compound, space group, functional, remark, density of states within about 0.2 eV of the Fermi level [states/eV per atom]
Zr₄CrAlN₂, "P-6m2, #187", vdW-DF-C09, doubtful, 1.242